Computed values

| crystal | symmetry | functional | remark | ΔE_f [eV atom⁻¹] |
|---|---|---|---|---|
| Pd5Sn | #12 | LDA | doubtful: it includes the strain energy of another functional's geometry | -0.3 |
| Fe3Co4Pt3 | #156 | r²SCAN | doubtful: it includes the strain energy of another functional's geometry | 0.0 |
| MgNi5 | #65 | r²SCAN | doubtful | 0.0 |
| Li8Hg | #139 | HSE06 | doubtful: it includes the strain energy of another functional's geometry | -0.1 |
| Pt4Cu5Al3 | P3m1 | HSE06 | - | -0.6 |
| TiRh2Al | Fm-3m | r²SCAN | - | -1.1 |
| Mg2Mn4Se4TeS | #8 | PBEsol | - | -0.5 |
| ZrSnS2Se2 | #8 | rVV10 | - | -0.9 |